Formula & Symmetry & Case & Method & Result \\
\hline
rhombohedral Al₂PSb & R3̄m, rhombohedral & - & SCAN+rVV10 & near-Fermi-level density of states (DOS, window half-width ≈ 0.4 eV) 0.323 states/eV per atom \\
monoclinic Nb₈B₃C & C2/m, monoclinic & - & DFT-PBEsol & near-Fermi-level density of states (DOS, window half-width ≈ 0.4 eV) 0.700 states/eV per atom; mixing enthalpy with respect to Pnnm Nb₂C and Pnnm Nb₂B -3.520 meV atom⁻¹ \\
Ni5InTe & P4/mmm & - & r2SCAN+SOC & near-Fermi-level density of states (DOS, window half-width ≈ 0.4 eV) 0.593 states/eV per atom \\
hexagonal PtAu₁₅ & P6̄m2, hexagonal & - & DFT (r2SCAN) & near-Fermi-level density of states (DOS, window half-width ≈ 0.4 eV) 0.298 states/eV per atom \\
orthorhombic TiCo₂NiSi₂ & Pmn2₁, orthorhombic & - & HISS & near-Fermi-level density of states (DOS, window half-width ≈ 0.4 eV) 0.381 states/eV per atom \\
tetragonal ScNbPd₆ & P4/mmm, tetragonal & substitutional Pt on the Pd site (PtPd) (next to 4 Nb and 8 Pd), 1 in 24 & hybrid DFT (HSE06) & near-Fermi-level density of states (DOS, window half-width ≈ 0.4 eV) 0.265 states/eV per atom \\
monoclinic NbTi₅O₁₂ & C2/m, monoclinic & - & hybrid DFT (HSE06) & near-Fermi-level density of states (DOS, window half-width ≈ 0.4 eV) 0.371 states/eV per atom \\
Ir & I4/mmm & Re substituting for Ir, 1 in 36 & hybrid DFT (HSE06) & near-Fermi-level density of states (DOS, window half-width ≈ 0.4 eV) 0.691 states/eV per atom \\